Relaxed structures from a DFT study of the etch step (*O)Si(OH)3 + H2O(g) → *OH + Si(OH)4(g) (H2O breaking the last Si-O back bond, with a neighbouring group of the surface as the proton's relay; once the site has reacted with 2 H2O) on amorphous Si2N2O with 1.7 NH2, 3.4 OH and 3.4 NH per nm²

They can include metastable forms, forms that only their symmetry keeps from distorting, and reference structures, such as a clean host or a free molecule. Many lattices were held, and may come from another functional. Learned potentials proposed many of the starting structures, and made any amorphous part.

A slab (29 H, 37 N, 22 O and 35 Si atoms), relaxed in r2SCAN+rVV10 with the first 43 atoms held:
123
Lattice="10.922 0 0 0.0679 10.7905 0 0 0 27.5" pbc="T T F"
H 0.708 9.594 6
H 10.115 7.177 6.79
N 0.896 10.101 6.853
H 7.609 5.787 6.981
H 4.85 7.588 7.139
H 3.106 3.447 7.18
H 0.412 4.178 7.151
H 6.426 8.573 7.28
H 3.903 5.499 7.486
H 7.761 3.693 7.649
O 9.733 1.228 7.785
H 4.053 0.94 7.923
N 7.094 8.241 7.956
Si 10.594 10.637 7.956
N 2.712 3.195 8.079
Si 4.576 6.609 8.206
Si 7.427 6.565 8.23
Si 10.137 7.73 8.165
N 9.49 9.339 8.226
N 7.232 0.273 8.261
Si 1.631 9.395 8.302
H 3.095 9.39 8.338
N 7.762 3.069 8.437
Si 1.142 3.917 8.402
H 6.286 0.528 8.525
Si 8.35 1.501 8.583
N 0.922 7.84 8.628
Si 3.59 1.934 8.909
Si 7.85 9.495 8.861
N 6.018 6.035 9.082
N 8.939 6.819 9.06
N 0.775 10.541 9.269
N 3.588 7.161 9.469
O 0.424 2.97 9.571
N 1.164 5.246 9.554
Si 1.85 6.815 9.665
O 4.874 2.335 9.835
O 2.588 1.441 10.069
Si 8.107 3.356 10.133
N 8.503 1.684 10.305
N 9.365 4.446 10.44
Si 9.002 6.091 10.548
Si 0.161 4.258 10.594
Si 1.453 0.443 10.61
N 7.679 9.653 10.603
Si 6.162 5.462 10.733
N 6.687 3.824 10.951
Si 7.775 0.527 11.241
Si 3.828 7.167 11.187
Si 5.571 2.562 11.283
O 10.345 6.6 11.284
N 2.099 7.258 11.344
O 2.454 10.04 11.267
N 7.523 6.291 11.416
O 4.79 5.878 11.497
N 0.417 1.038 11.886
N 6.263 1.09 11.922
O 4.386 8.366 12.13
Si 1.808 8.785 12.063
N 0.137 9.112 12.066
O 4.626 3.337 12.325
N 0.416 4.018 12.323
Si 7.967 9.195 12.305
Si 10.439 7.636 12.546
N 8.783 10.736 12.552
Si 10.462 10.607 12.688
Si 0.815 2.413 12.876
N 8.841 7.914 12.95
Si 8.012 6.407 13.062
N 2.437 2.221 13.309
N 6.61 9.309 13.348
Si 5.892 0.146 13.361
Si 3.67 3.36 13.6
Si 3.985 8.97 13.649
Si 10.792 5.089 13.715
N 0.403 6.753 13.692
N 2.314 8.686 13.711
N 4.31 10.684 13.723
N 9.042 5.208 13.814
O 3.195 4.83 14.068
O 10.891 2.132 14.278
O 10.684 10.463 14.317
Si 3.22 1.105 14.397
N 6.991 6.569 14.413
H 7.592 0.952 14.508
O 6.631 0.92 14.639
Si 6.461 8.189 14.737
Si 1.394 7.679 14.779
N 4.259 2.41 14.92
N 4.783 8.231 14.945
N 0.662 4.565 15.145
H 5.239 2.318 15.15
Si 0.326 0.854 15.254
Si 8.053 5.457 15.265
H 4.266 7.493 15.422
N 2.007 0.602 15.469
H 0.404 3.659 15.509
Si 2.297 5.018 15.455
H 10.793 9.09 15.535
O 7.363 4.008 15.634
N 2.384 6.686 15.774
O 0.52 8.474 15.905
O 7.327 8.688 16.027
H 6.176 0.44 16.21
H 2.292 10.716 16.194
H 3.423 3.368 16.272
H 6.708 4.027 16.358
H 8.113 2.714 16.558
H 6.945 9.372 16.601
O 10.602 0.939 16.71
O 2.92 4.126 16.661
N 8.687 6.127 16.672
H 8.814 7.13 16.711
H 2.247 6.923 16.753
H 9.683 1.23 16.893
O 6.105 0.303 17.184
O 8.212 1.991 17.218
H 9.382 5.636 17.215
O 5.923 2.958 17.771
Si 6.797 1.571 17.93
H 4.99 2.985 18.003
O 7.006 1.087 19.457
H 7.46 1.678 20.061

A slab (29 H, 37 N, 22 O and 35 Si atoms), relaxed in r2SCAN+rVV10 with the first 43 atoms held:
123
Lattice="10.922 0 0 0.0679 10.7905 0 0 0 27.5" pbc="T T F"
H 0.708 9.594 6
H 10.115 7.177 6.79
N 0.896 10.101 6.853
H 7.609 5.787 6.981
H 4.85 7.588 7.139
H 3.106 3.447 7.18
H 0.412 4.178 7.151
H 6.426 8.573 7.28
H 3.903 5.499 7.486
H 7.761 3.693 7.649
O 9.733 1.228 7.785
H 4.053 0.94 7.923
N 7.094 8.241 7.956
Si 10.594 10.637 7.956
N 2.712 3.195 8.079
Si 4.576 6.609 8.206
Si 7.427 6.565 8.23
Si 10.137 7.73 8.165
N 9.49 9.339 8.226
N 7.232 0.273 8.261
Si 1.631 9.395 8.302
H 3.095 9.39 8.338
N 7.762 3.069 8.437
Si 1.142 3.917 8.402
H 6.286 0.528 8.525
Si 8.35 1.501 8.583
N 0.922 7.84 8.628
Si 3.59 1.934 8.909
Si 7.85 9.495 8.861
N 6.018 6.035 9.082
N 8.939 6.819 9.06
N 0.775 10.541 9.269
N 3.588 7.161 9.469
O 0.424 2.97 9.571
N 1.164 5.246 9.554
Si 1.85 6.815 9.665
O 4.874 2.335 9.835
O 2.588 1.441 10.069
Si 8.107 3.356 10.133
N 8.503 1.684 10.305
N 9.365 4.446 10.44
Si 9.002 6.091 10.548
Si 0.161 4.258 10.594
Si 1.455 0.442 10.609
N 7.674 9.651 10.607
Si 6.159 5.458 10.73
N 6.685 3.821 10.951
Si 7.768 0.527 11.24
Si 3.833 7.173 11.186
Si 5.569 2.557 11.29
O 10.347 6.606 11.275
N 2.104 7.264 11.344
O 2.457 10.042 11.265
N 7.519 6.287 11.416
O 4.789 5.878 11.498
N 0.425 1.04 11.885
N 6.261 1.087 11.931
O 4.397 8.373 12.127
Si 1.815 8.79 12.066
N 0.142 9.115 12.077
N 0.435 4.016 12.311
Si 7.964 9.202 12.316
O 4.639 3.33 12.352
Si 10.437 7.637 12.539
N 8.787 10.741 12.546
Si 10.463 10.615 12.686
Si 0.828 2.411 12.874
N 8.837 7.91 12.947
Si 8.003 6.4 13.06
N 2.443 2.219 13.324
Si 5.906 0.168 13.406
N 6.62 9.324 13.376
Si 3.68 3.35 13.628
Si 10.816 5.087 13.68
N 0.423 6.75 13.667
N 2.33 8.697 13.712
Si 4.01 8.971 13.654
N 9.076 5.226 13.79
N 4.318 10.689 13.756
O 3.206 4.827 14.092
O 10.882 2.144 14.26
O 10.683 10.479 14.319
Si 3.216 1.103 14.426
H 7.592 1.114 14.397
N 7.021 6.546 14.448
O 6.661 0.986 14.636
Si 1.401 7.684 14.755
Si 6.492 8.196 14.76
N 4.809 8.208 14.931
N 4.243 2.413 14.964
N 0.659 4.559 15.117
H 5.214 2.292 15.22
Si 0.309 0.884 15.254
Si 8.223 5.556 15.296
Si 2.269 5.029 15.447
H 10.838 9.16 15.427
N 1.985 0.622 15.494
H 4.294 7.524 15.478
H 0.325 3.723 15.573
N 2.361 6.694 15.774
O 0.457 8.464 15.843
O 7.595 4.216 15.952
O 7.332 8.769 16.026
H 9.776 7.073 16.248
H 2.262 10.764 16.246
H 5.523 5.586 16.308
H 3.361 3.385 16.398
H 7.296 1.194 16.47
N 9.016 6.447 16.513
H 7.862 8.097 16.498
O 10.546 0.978 16.695
O 2.878 4.188 16.707
H 9.579 1.136 16.77
H 2.245 6.943 16.751
O 7.991 1.704 16.917
H 4.306 5.234 17.161
O 5.185 5.66 17.212
Si 7.725 3.275 17.282
H 9.287 5.919 17.336
O 9.092 3.79 18.009
H 5.905 4.255 17.981
O 6.367 3.397 18.131
H 9.487 3.244 18.692

A slab (29 H, 37 N, 22 O and 35 Si atoms), relaxed in r2SCAN+rVV10 with the first 43 atoms held:
123
Lattice="10.922 0 0 0.0679 10.7905 0 0 0 27.5" pbc="T T F"
H 0.708 9.594 6
H 10.115 7.177 6.79
N 0.896 10.101 6.853
H 7.609 5.787 6.981
H 4.85 7.588 7.139
H 3.106 3.447 7.18
H 0.412 4.178 7.151
H 6.426 8.573 7.28
H 3.903 5.499 7.486
H 7.761 3.693 7.649
O 9.733 1.228 7.785
H 4.053 0.94 7.923
N 7.094 8.241 7.956
Si 10.594 10.637 7.956
N 2.712 3.195 8.079
Si 4.576 6.609 8.206
Si 7.427 6.565 8.23
Si 10.137 7.73 8.165
N 9.49 9.339 8.226
N 7.232 0.273 8.261
Si 1.631 9.395 8.302
H 3.095 9.39 8.338
N 7.762 3.069 8.437
Si 1.142 3.917 8.402
H 6.286 0.528 8.525
Si 8.35 1.501 8.583
N 0.922 7.84 8.628
Si 3.59 1.934 8.909
Si 7.85 9.495 8.861
N 6.018 6.035 9.082
N 8.939 6.819 9.06
N 0.775 10.541 9.269
N 3.588 7.161 9.469
O 0.424 2.97 9.571
N 1.164 5.246 9.554
Si 1.85 6.815 9.665
O 4.874 2.335 9.835
O 2.588 1.441 10.069
Si 8.107 3.356 10.133
N 8.503 1.684 10.305
N 9.365 4.446 10.44
Si 9.002 6.091 10.548
Si 0.161 4.258 10.594
Si 1.453 0.446 10.608
N 7.668 9.654 10.611
Si 6.158 5.458 10.731
N 6.684 3.821 10.953
Si 7.761 0.53 11.244
Si 3.834 7.178 11.185
Si 5.564 2.558 11.293
O 10.347 6.609 11.276
N 2.104 7.269 11.343
O 2.456 10.048 11.267
N 7.521 6.289 11.408
O 4.793 5.887 11.5
N 0.418 1.042 11.883
N 6.258 1.091 11.949
O 4.397 8.385 12.121
Si 1.81 8.796 12.063
N 0.138 9.121 12.08
O 4.623 3.337 12.337
N 0.44 4.022 12.309
Si 7.959 9.205 12.324
Si 10.44 7.64 12.54
N 8.779 10.745 12.551
Si 10.457 10.619 12.687
Si 0.828 2.416 12.866
N 8.84 7.914 12.947
Si 8.015 6.4 13.046
N 2.439 2.213 13.317
Si 5.908 0.172 13.434
N 6.628 9.322 13.408
Si 3.679 3.348 13.625
Si 4 8.973 13.648
Si 10.829 5.088 13.689
N 0.424 6.754 13.671
N 2.323 8.707 13.708
N 9.083 5.228 13.788
N 4.32 10.682 13.781
O 3.216 4.825 14.09
O 10.869 2.16 14.247
O 10.661 10.49 14.328
Si 3.202 1.102 14.429
H 7.612 1.104 14.386
N 7.012 6.533 14.407
O 6.688 0.978 14.66
Si 1.409 7.683 14.756
Si 6.454 8.151 14.751
N 4.234 2.398 14.943
N 4.776 8.177 14.919
N 0.684 4.568 15.125
Si 0.281 0.907 15.25
H 5.176 2.316 15.294
Si 8.184 5.535 15.27
H 4.252 7.431 15.373
H 10.85 9.162 15.42
N 1.957 0.629 15.495
Si 2.31 5.026 15.467
H 0.371 3.712 15.555
N 2.378 6.7 15.766
O 0.466 8.468 15.844
O 7.578 4.178 15.89
O 7.184 8.611 16.143
H 9.842 6.936 16.225
H 2.225 10.748 16.229
H 3.387 3.396 16.446
H 7.93 8.025 16.404
H 7.264 1.233 16.505
N 9 6.425 16.487
O 10.496 1.043 16.682
O 2.905 4.201 16.728
H 2.312 6.957 16.745
H 9.547 1.252 16.788
O 7.819 1.79 17.08
Si 7.316 3.337 17.246
H 9.164 5.93 17.357
H 6.146 7.149 17.41
O 5.739 3.305 17.602
H 5.286 4.162 17.577
O 5.997 6.258 17.762
O 8.256 4.048 18.383
H 6.687 6.152 18.427
H 8.428 3.55 19.186

A slab (29 H, 37 N, 22 O and 35 Si atoms), relaxed in r2SCAN+rVV10 with the first 43 atoms held:
123
Lattice="10.922 0 0 0.0679 10.7905 0 0 0 27.5" pbc="T T F"
H 0.708 9.594 6
H 10.115 7.177 6.79
N 0.896 10.101 6.853
H 7.609 5.787 6.981
H 4.85 7.588 7.139
H 3.106 3.447 7.18
H 0.412 4.178 7.151
H 6.426 8.573 7.28
H 3.903 5.499 7.486
H 7.761 3.693 7.649
O 9.733 1.228 7.785
H 4.053 0.94 7.923
N 7.094 8.241 7.956
Si 10.594 10.637 7.956
N 2.712 3.195 8.079
Si 4.576 6.609 8.206
Si 7.427 6.565 8.23
Si 10.137 7.73 8.165
N 9.49 9.339 8.226
N 7.232 0.273 8.261
Si 1.631 9.395 8.302
H 3.095 9.39 8.338
N 7.762 3.069 8.437
Si 1.142 3.917 8.402
H 6.286 0.528 8.525
Si 8.35 1.501 8.583
N 0.922 7.84 8.628
Si 3.59 1.934 8.909
Si 7.85 9.495 8.861
N 6.018 6.035 9.082
N 8.939 6.819 9.06
N 0.775 10.541 9.269
N 3.588 7.161 9.469
O 0.424 2.97 9.571
N 1.164 5.246 9.554
Si 1.85 6.815 9.665
O 4.874 2.335 9.835
O 2.588 1.441 10.069
Si 8.107 3.356 10.133
N 8.503 1.684 10.305
N 9.365 4.446 10.44
Si 9.002 6.091 10.548
Si 0.161 4.258 10.594
Si 1.455 0.442 10.609
N 7.678 9.649 10.607
Si 6.158 5.457 10.731
N 6.684 3.819 10.953
Si 7.763 0.525 11.235
Si 3.828 7.172 11.189
Si 5.567 2.554 11.29
O 10.346 6.607 11.279
N 2.1 7.267 11.344
O 2.456 10.044 11.269
N 7.521 6.288 11.41
O 4.789 5.88 11.498
N 0.425 1.042 11.887
N 6.25 1.075 11.923
O 4.382 8.373 12.135
Si 1.813 8.794 12.073
N 0.139 9.121 12.087
N 0.441 4.02 12.309
Si 7.964 9.199 12.316
O 4.636 3.323 12.35
Si 10.442 7.637 12.545
N 8.779 10.746 12.549
Si 10.458 10.62 12.687
Si 0.837 2.418 12.867
N 8.841 7.911 12.947
Si 8.014 6.397 13.05
N 2.447 2.213 13.334
Si 5.897 0.149 13.397
N 6.619 9.312 13.375
Si 3.692 3.342 13.638
Si 10.824 5.088 13.693
N 0.42 6.753 13.68
N 2.311 8.71 13.724
Si 3.991 8.956 13.667
N 9.075 5.219 13.794
N 4.317 10.672 13.781
O 3.226 4.809 14.107
H 7.644 1.024 14.277
O 10.879 2.163 14.25
O 10.653 10.501 14.331
Si 3.213 1.097 14.437
N 7.012 6.534 14.413
O 6.723 0.971 14.591
Si 6.472 8.165 14.75
Si 1.391 7.685 14.779
N 4.794 8.189 14.932
N 4.267 2.385 14.956
N 0.679 4.567 15.124
Si 0.292 0.907 15.248
H 5.242 2.267 15.191
Si 8.168 5.527 15.275
H 4.353 7.413 15.416
H 10.819 9.169 15.401
N 1.964 0.634 15.508
H 0.4 3.678 15.508
Si 2.305 5.024 15.478
N 2.342 6.688 15.767
O 0.432 8.485 15.841
O 7.557 4.168 15.918
O 7.291 8.71 16.051
H 7.228 1.28 16.226
H 2.222 10.731 16.224
H 9.752 6.989 16.253
H 3.441 3.419 16.42
H 7.895 8.048 16.442
N 8.961 6.401 16.518
H 9.504 1.088 16.718
O 10.482 1.071 16.676
O 2.874 4.158 16.723
H 2.628 7.006 16.684
O 7.792 1.678 16.923
Si 7.664 3.265 17.258
H 9.217 5.869 17.343
O 5.17 6.348 17.265
H 5.344 5.441 17.558
H 5.85 6.885 17.684
H 9.76 3.113 18.022
O 6.305 3.659 18.074
O 8.97 3.65 18.15
H 6.113 3.189 18.889

A slab (29 H, 37 N, 22 O and 35 Si atoms), relaxed in r2SCAN+rVV10 with the first 43 atoms held:
123
Lattice="10.922 0 0 0.0679 10.7905 0 0 0 27.5" pbc="T T F"
H 0.708 9.594 6
H 10.115 7.177 6.79
N 0.896 10.101 6.853
H 7.609 5.787 6.981
H 4.85 7.588 7.139
H 3.106 3.447 7.18
H 0.412 4.178 7.151
H 6.426 8.573 7.28
H 3.903 5.499 7.486
H 7.761 3.693 7.649
O 9.733 1.228 7.785
H 4.053 0.94 7.923
N 7.094 8.241 7.956
Si 10.594 10.637 7.956
N 2.712 3.195 8.079
Si 4.576 6.609 8.206
Si 7.427 6.565 8.23
Si 10.137 7.73 8.165
N 9.49 9.339 8.226
N 7.232 0.273 8.261
Si 1.631 9.395 8.302
H 3.095 9.39 8.338
N 7.762 3.069 8.437
Si 1.142 3.917 8.402
H 6.286 0.528 8.525
Si 8.35 1.501 8.583
N 0.922 7.84 8.628
Si 3.59 1.934 8.909
Si 7.85 9.495 8.861
N 6.018 6.035 9.082
N 8.939 6.819 9.06
N 0.775 10.541 9.269
N 3.588 7.161 9.469
O 0.424 2.97 9.571
N 1.164 5.246 9.554
Si 1.85 6.815 9.665
O 4.874 2.335 9.835
O 2.588 1.441 10.069
Si 8.107 3.356 10.133
N 8.503 1.684 10.305
N 9.365 4.446 10.44
Si 9.002 6.091 10.548
Si 0.161 4.258 10.594
Si 1.456 0.441 10.61
N 7.679 9.653 10.602
Si 6.161 5.46 10.733
N 6.685 3.821 10.952
Si 7.764 0.527 11.237
Si 3.827 7.168 11.188
Si 5.564 2.561 11.29
O 10.346 6.609 11.276
N 2.099 7.264 11.343
O 2.457 10.042 11.27
N 7.522 6.289 11.417
O 4.789 5.879 11.498
N 0.427 1.041 11.889
N 6.249 1.08 11.925
O 4.379 8.367 12.135
Si 1.814 8.79 12.072
N 0.141 9.12 12.084
O 4.633 3.334 12.348
N 0.445 4.021 12.309
Si 7.964 9.192 12.302
Si 10.442 7.638 12.544
N 8.777 10.74 12.55
Si 10.459 10.618 12.688
Si 0.84 2.419 12.871
N 8.842 7.913 12.947
Si 8.024 6.396 13.06
N 2.452 2.218 13.334
N 6.601 9.291 13.338
Si 5.887 0.135 13.377
Si 3.696 3.348 13.643
Si 10.822 5.09 13.693
N 0.42 6.755 13.676
N 2.318 8.692 13.722
Si 3.993 8.952 13.666
N 9.078 5.213 13.782
N 4.313 10.667 13.776
O 3.229 4.818 14.119
H 7.648 0.978 14.267
O 10.884 2.157 14.253
O 10.654 10.491 14.329
Si 3.217 1.101 14.437
N 7.028 6.531 14.436
O 6.733 0.9 14.598
Si 6.477 8.155 14.721
Si 1.392 7.679 14.779
N 4.274 2.384 14.948
N 4.802 8.184 14.939
N 0.675 4.569 15.125
Si 0.297 0.897 15.246
H 5.239 2.292 15.228
Si 8.16 5.464 15.275
H 4.301 7.442 15.426
H 10.821 9.143 15.444
N 1.97 0.626 15.503
H 0.373 3.701 15.537
Si 2.299 5.022 15.482
O 7.607 4.043 15.822
N 2.369 6.696 15.782
O 0.476 8.486 15.867
O 7.378 8.709 15.976
H 7.232 1.315 16.18
H 7.233 9.628 16.223
H 2.228 10.719 16.215
H 3.427 3.441 16.513
H 9.235 7.187 16.481
N 8.855 6.257 16.614
O 10.481 1.042 16.672
H 9.499 1.066 16.702
O 2.836 4.177 16.751
H 2.265 6.937 16.763
O 7.82 1.609 16.904
Si 7.783 3.216 17.233
H 9.471 5.693 17.192
H 7.15 6.494 17.558
H 9.935 2.909 17.788
O 6.224 6.275 17.805
O 9.235 3.565 17.89
O 6.552 3.573 18.2
H 6.27 4.512 18.182
H 5.96 6.939 18.448

A slab (25 H, 37 N, 18 O and 34 Si atoms), relaxed in r2SCAN+rVV10 with the first 43 atoms held:
114
Lattice="10.922 0 0 0.0679 10.7905 0 0 0 27.5" pbc="T T F"
H 0.708 9.594 6
H 10.115 7.177 6.79
N 0.896 10.101 6.853
H 7.609 5.787 6.981
H 4.85 7.588 7.139
H 3.106 3.447 7.18
H 0.412 4.178 7.151
H 6.426 8.573 7.28
H 3.903 5.499 7.486
H 7.761 3.693 7.649
O 9.733 1.228 7.785
H 4.053 0.94 7.923
N 7.094 8.241 7.956
Si 10.594 10.637 7.956
N 2.712 3.195 8.079
Si 4.576 6.609 8.206
Si 7.427 6.565 8.23
Si 10.137 7.73 8.165
N 9.49 9.339 8.226
N 7.232 0.273 8.261
Si 1.631 9.395 8.302
H 3.095 9.39 8.338
N 7.762 3.069 8.437
Si 1.142 3.917 8.402
H 6.286 0.528 8.525
Si 8.35 1.501 8.583
N 0.922 7.84 8.628
Si 3.59 1.934 8.909
Si 7.85 9.495 8.861
N 6.018 6.035 9.082
N 8.939 6.819 9.06
N 0.775 10.541 9.269
N 3.588 7.161 9.469
O 0.424 2.97 9.571
N 1.164 5.246 9.554
Si 1.85 6.815 9.665
O 4.874 2.335 9.835
O 2.588 1.441 10.069
Si 8.107 3.356 10.133
N 8.503 1.684 10.305
N 9.365 4.446 10.44
Si 9.002 6.091 10.548
Si 0.161 4.258 10.594
Si 1.456 0.441 10.61
N 7.674 9.655 10.603
Si 6.162 5.463 10.732
N 6.686 3.823 10.956
Si 7.762 0.53 11.24
Si 3.828 7.166 11.187
Si 5.564 2.561 11.291
O 10.343 6.608 11.281
N 2.099 7.259 11.344
O 2.455 10.039 11.266
N 7.524 6.297 11.407
O 4.79 5.877 11.497
N 0.428 1.04 11.891
N 6.255 1.089 11.935
O 4.384 8.366 12.132
Si 1.809 8.786 12.065
N 0.137 9.116 12.07
N 0.43 4.019 12.317
Si 7.958 9.194 12.301
O 4.64 3.334 12.356
Si 10.436 7.639 12.546
N 8.776 10.738 12.55
Si 10.457 10.613 12.678
Si 0.838 2.42 12.875
N 8.837 7.916 12.953
Si 8.022 6.404 13.05
N 2.452 2.219 13.333
N 6.604 9.301 13.348
Si 5.902 0.153 13.403
Si 3.696 3.347 13.646
Si 10.791 5.088 13.709
N 0.398 6.755 13.689
N 2.314 8.69 13.714
Si 3.989 8.964 13.655
N 9.041 5.193 13.782
N 4.316 10.675 13.759
O 3.224 4.818 14.113
O 10.891 2.141 14.264
O 10.651 10.471 14.318
H 7.667 0.792 14.435
Si 3.22 1.096 14.427
N 6.961 6.511 14.368
O 6.723 0.911 14.639
Si 6.455 8.136 14.699
H 7.285 3.202 14.764
Si 1.39 7.678 14.778
N 4.784 8.204 14.942
N 4.267 2.38 14.953
N 0.667 4.563 15.127
Si 0.314 0.864 15.229
Si 7.954 5.305 15.198
H 5.21 2.296 15.305
H 4.266 7.456 15.404
N 1.981 0.596 15.488
O 7.284 3.844 15.483
Si 2.291 5.019 15.473
H 10.777 9.084 15.501
H 0.363 3.705 15.559
N 2.376 6.692 15.775
O 0.511 8.489 15.892
O 7.36 8.631 15.979
H 2.234 10.648 16.159
H 7.106 9.49 16.331
H 3.4 3.414 16.462
H 9.566 0.974 16.726
O 10.524 0.981 16.677
O 2.846 4.17 16.733
N 8.469 5.875 16.685
H 2.245 6.927 16.754
H 8.664 6.855 16.824
H 8.843 5.28 17.405

A slab (25 H, 37 N, 18 O and 34 Si atoms), relaxed in r2SCAN+rVV10 with the first 43 atoms held:
114
Lattice="10.922 0 0 0.0679 10.7905 0 0 0 27.5" pbc="T T F"
H 0.708 9.594 6
H 10.115 7.177 6.79
N 0.896 10.101 6.853
H 7.609 5.787 6.981
H 4.85 7.588 7.139
H 3.106 3.447 7.18
H 0.412 4.178 7.151
H 6.426 8.573 7.28
H 3.903 5.499 7.486
H 7.761 3.693 7.649
O 9.733 1.228 7.785
H 4.053 0.94 7.923
N 7.094 8.241 7.956
Si 10.594 10.637 7.956
N 2.712 3.195 8.079
Si 4.576 6.609 8.206
Si 7.427 6.565 8.23
Si 10.137 7.73 8.165
N 9.49 9.339 8.226
N 7.232 0.273 8.261
Si 1.631 9.395 8.302
H 3.095 9.39 8.338
N 7.762 3.069 8.437
Si 1.142 3.917 8.402
H 6.286 0.528 8.525
Si 8.35 1.501 8.583
N 0.922 7.84 8.628
Si 3.59 1.934 8.909
Si 7.85 9.495 8.861
N 6.018 6.035 9.082
N 8.939 6.819 9.06
N 0.775 10.541 9.269
N 3.588 7.161 9.469
O 0.424 2.97 9.571
N 1.164 5.246 9.554
Si 1.85 6.815 9.665
O 4.874 2.335 9.835
O 2.588 1.441 10.069
Si 8.107 3.356 10.133
N 8.503 1.684 10.305
N 9.365 4.446 10.44
Si 9.002 6.091 10.548
Si 0.161 4.258 10.594
Si 1.459 0.439 10.608
N 7.644 9.66 10.603
Si 6.16 5.459 10.729
N 6.685 3.824 10.952
Si 3.834 7.169 11.185
Si 7.766 0.537 11.253
Si 5.565 2.565 11.295
O 10.348 6.602 11.276
N 2.105 7.257 11.345
O 2.461 10.036 11.261
N 7.521 6.29 11.409
O 4.792 5.878 11.498
N 0.432 1.037 11.887
N 6.274 1.119 11.978
O 4.397 8.369 12.124
Si 1.818 8.785 12.063
N 0.147 9.11 12.07
O 4.627 3.346 12.342
N 0.433 4.016 12.314
Si 7.964 9.203 12.304
Si 10.44 7.637 12.537
N 8.8 10.722 12.521
Si 10.464 10.608 12.673
Si 0.835 2.413 12.869
N 8.839 7.913 12.942
Si 8.012 6.404 13.048
N 2.448 2.22 13.324
Si 5.922 0.179 13.437
N 6.626 9.33 13.379
Si 3.688 3.35 13.635
Si 4.004 8.972 13.645
Si 10.815 5.085 13.691
N 0.415 6.749 13.672
N 2.326 8.692 13.712
N 4.314 10.681 13.738
N 9.066 5.218 13.791
O 3.215 4.819 14.108
O 10.892 2.143 14.261
O 10.675 10.466 14.313
Si 3.22 1.096 14.414
N 6.995 6.534 14.403
O 6.678 0.941 14.705
Si 6.474 8.17 14.721
Si 1.403 7.674 14.759
N 4.262 2.388 14.944
N 4.796 8.201 14.927
N 0.663 4.57 15.13
Si 0.314 0.869 15.227
H 7.094 0.292 15.29
H 5.214 2.245 15.251
H 7.388 3.362 15.279
Si 8.124 5.474 15.26
H 4.281 7.454 15.388
H 10.821 9.126 15.425
N 1.984 0.613 15.489
H 0.364 3.7 15.542
Si 2.291 5.018 15.473
N 2.373 6.692 15.774
O 7.515 4.101 15.885
O 0.457 8.452 15.852
O 7.332 8.771 15.982
H 2.252 10.704 16.196
H 9.671 6.879 16.342
H 3.402 3.411 16.448
H 7.829 8.09 16.476
N 8.847 6.321 16.561
H 9.569 0.924 16.723
O 10.527 0.968 16.676
O 2.851 4.167 16.73
H 2.265 6.94 16.752
H 9.027 5.786 17.401

A slab (25 H, 37 N, 18 O and 34 Si atoms), relaxed in r2SCAN+rVV10 with the first 43 atoms held:
114
Lattice="10.922 0 0 0.0679 10.7905 0 0 0 27.5" pbc="T T F"
H 0.708 9.594 6
H 10.115 7.177 6.79
N 0.896 10.101 6.853
H 7.608 5.787 6.981
H 4.85 7.588 7.139
H 3.106 3.447 7.18
H 0.412 4.178 7.15
H 6.426 8.573 7.28
H 3.903 5.499 7.486
H 7.761 3.693 7.649
O 9.733 1.228 7.785
H 4.053 0.94 7.923
N 7.094 8.241 7.956
Si 10.594 10.637 7.956
N 2.712 3.195 8.079
Si 4.576 6.609 8.206
Si 7.427 6.565 8.23
Si 10.137 7.73 8.165
N 9.49 9.339 8.226
N 7.232 0.273 8.261
Si 1.631 9.395 8.302
H 3.095 9.39 8.338
N 7.762 3.068 8.436
Si 1.142 3.917 8.402
H 6.286 0.528 8.525
Si 8.35 1.5 8.583
N 0.922 7.84 8.628
Si 3.59 1.934 8.909
Si 7.85 9.495 8.861
N 6.018 6.035 9.082
N 8.939 6.819 9.06
N 0.775 10.541 9.269
N 3.588 7.161 9.469
O 0.424 2.97 9.571
N 1.164 5.246 9.554
Si 1.85 6.815 9.665
O 4.874 2.335 9.835
O 2.588 1.441 10.069
Si 8.107 3.356 10.133
N 8.503 1.684 10.304
N 9.365 4.446 10.44
Si 9.002 6.091 10.548
Si 0.161 4.258 10.594
Si 1.458 0.441 10.608
N 7.667 9.653 10.606
Si 6.159 5.459 10.729
N 6.685 3.822 10.954
Si 7.76 0.531 11.24
Si 3.833 7.171 11.187
Si 5.566 2.558 11.293
O 10.347 6.604 11.277
N 2.104 7.261 11.345
O 2.459 10.04 11.265
N 7.521 6.292 11.405
O 4.79 5.877 11.497
N 0.43 1.038 11.889
N 6.254 1.089 11.932
O 4.396 8.37 12.13
Si 1.815 8.788 12.065
N 0.142 9.114 12.069
N 0.432 4.014 12.315
Si 7.96 9.205 12.313
O 4.643 3.329 12.363
Si 10.437 7.639 12.538
N 8.785 10.741 12.541
Si 10.459 10.611 12.673
Si 0.835 2.413 12.877
N 8.837 7.915 12.945
Si 8.008 6.406 13.045
N 2.448 2.217 13.334
Si 5.91 0.182 13.423
N 6.627 9.336 13.39
Si 3.692 3.343 13.648
Si 10.809 5.086 13.691
N 0.411 6.751 13.673
N 2.324 8.696 13.715
Si 4.005 8.97 13.655
N 9.059 5.213 13.783
N 4.317 10.684 13.76
O 3.217 4.814 14.114
O 10.889 2.135 14.268
O 10.66 10.462 14.313
Si 3.213 1.094 14.431
N 6.98 6.525 14.388
H 7.624 0.803 14.583
O 6.679 1.005 14.644
Si 6.479 8.169 14.738
Si 1.399 7.675 14.762
N 4.798 8.203 14.936
N 4.25 2.384 14.968
N 0.66 4.57 15.127
Si 0.304 0.857 15.234
H 7.235 3.361 15.207
Si 8.088 5.438 15.239
H 5.196 2.25 15.295
H 4.287 7.452 15.395
H 10.795 9.103 15.439
N 1.973 0.606 15.497
Si 2.287 5.018 15.476
H 0.352 3.708 15.551
O 7.445 4.067 15.83
N 2.371 6.692 15.772
O 0.456 8.449 15.859
O 7.353 8.695 16.009
H 2.242 10.701 16.208
H 9.662 6.766 16.379
H 3.385 3.411 16.468
H 7.825 7.978 16.476
N 8.816 6.233 16.568
O 10.506 0.946 16.678
O 2.838 4.173 16.74
H 9.568 0.754 16.755
H 2.274 6.942 16.751
H 8.946 5.687 17.41
